Calculated properties

Formula  Case  Method  Remark  Momentum-transfer cross section (at 100 eV) [Å²]  Momentum-transfer cross section (at 300 eV) [Å²]  Momentum-transfer cross section (at 1000 eV) [Å²]  Momentum-transfer cross section (at 3000 eV) [Å²]
isolated Cl⁰–Lu⁰ atom pair  lowest electronic state found, classical scattering by the repulsive part of the potential, by centre-of-mass energy  scalar-relativistic r2SCAN  not checked against measurements  4.12  2.52  1.33  0.688
isolated Be⁰–Sr⁰ atom pair  lowest electronic state found, classical scattering by the repulsive part of the potential, by centre-of-mass energy  scalar-relativistic MP2  not checked against measurements; less sure, as one determinant describes the pair poorly  2.43  1.22  0.517  0.199
isolated Rh⁰–Pb⁰ atom pair  lowest electronic state found, classical scattering by the repulsive part of the potential, by centre-of-mass energy  scalar-relativistic ωB97M-V  not checked against measurements  5.71  3.74  2.15  1.21
isolated Br⁰–Rb⁰ atom pair  lowest electronic state found, classical scattering by the repulsive part of the potential, by centre-of-mass energy  scalar-relativistic LDA  not checked against measurements  4.85  2.88  1.49  0.785
isolated Ge⁰–Ir⁰ atom pair  lowest electronic state found, classical scattering by the repulsive part of the potential, by centre-of-mass energy  scalar-relativistic Hartree-Fock  not checked against measurements  4.68  3.03  1.71  0.960
isolated Na⁰–Hg⁰ atom pair  lowest electronic state found, classical scattering by the repulsive part of the potential, by centre-of-mass energy  scalar-relativistic r2SCAN  not checked against measurements  3.92  2.33  1.19  0.592
isolated Si⁰–Pt⁰ atom pair  lowest electronic state found, classical scattering by the repulsive part of the potential, by centre-of-mass energy  scalar-relativistic Hartree-Fock  not checked against measurements  3.95  2.49  1.31  0.664
isolated P⁰–In⁰ atom pair  lowest electronic state found, classical scattering by the repulsive part of the potential, by centre-of-mass energy  scalar-relativistic r2SCAN  not checked against measurements  3.87  2.37  1.25  0.600